DFT results

1. Pb$_{2}$LuTaO$_{6}$ (lead lutetium tantalate) (I4/m): HSE06 calculated E$_{g}$^dir 3.30 eV, calculated electronic band gap E$_{g}$ with SOC included 2.79 eV, volumetric mass density 10.25 g/cm3